| compound | space group | theory | remark | net moment [μB per atom] |
|---|---|---|---|---|
| orthorhombic Hf3AlC | Cmcm, #63 | DFT (r2SCAN) | - | 0.00 |
| PdSe6I2 | P-1 | optB86b-vdW | - | 0.00 |
| Ti2AlSi3 | Amm2 | DFT (r2SCAN) | - | 0.00 |
| orthorhombic B6O | Cmcm, #63 | DFT (r2SCAN) | - | 0.00 |
| orthorhombic Y3RhGe2 | Pnma, #62 | DFT (r2SCAN) | the magnetic order is undecided | 0.06 |
| monoclinic Ba2(O2)F2 | C2/m, #12 | r²SCAN+rVV10 | - | 0.00 |
| NiAs-type TiSb | - | rev-vdW-DF2 | - | 0.00 |
| zincblende HgSe | - | r²SCAN+rVV10 | - | 0.00 |
| tetragonal CaSiP2 | I-42d, #122 | DFT (r2SCAN) | - | 0.00 |
| orthorhombic SrAlH5 | Pbcm, #57 | DFT (r2SCAN) | - | 0.00 |